When Pa14Ni8Cu42Al (space group P-6) is calculated with DFT (r2SCAN), the density is 10.98 g/cm³, the energy above competing phases is 23 meV/atom, the cohesive energy is 4.63 eV/atom and the states at Fermi level is 0.73 per eV per atom.
We ran DFT (r2SCAN) on Li₃Y(BO₃)₂ (space group P2₁/c, No. 14) and found that its density is 3.03 g/cm³, its energy above competing phases is 31 meV/atom and its cohesive energy is 5.98 eV/atom.
When Zn2F5 (space group Cmmm) is calculated with DFT (PBEsol), the magnetic moment is 0.00 μB per atom.
We ran r2SCAN+rVV10 on Li₆MgO (space group R3̄m, No. 166) and found that its density is 1.05 g/cm³, its energy above competing phases is 65 meV/atom, its cohesive energy is 2.50 eV/atom and its states at Fermi level is 0.27 per eV per atom.
We ran r2SCAN+rVV10 on calcium metavanadate (space group C2/m, No. 12) and found that its lowest optical vibration at Γ is 101 cm⁻¹, its highest vibration at Γ, with the longitudinal shift is 1045 cm⁻¹ and its mean frequency of the polar vibrations is 244 cm⁻¹.
As measured, Tl2Te3 (C2/c) has a band gap of 0.7 eV. We ran hybrid DFT (HSE06) on dithallium tritelluride (space group C2/c, No. 15) and found that its calculated least direct gap is 1.10 eV.
When CuBe₄ (space group P3̄m1, No. 164) is calculated with DFT (r2SCAN), the magnetic moment is 0.00 μB per atom.
We ran r2SCAN+rVV10 on Tl₅Se₂I (space group I4/mcm, No. 140) and found that its electron effective mass is 0.33 electron masses.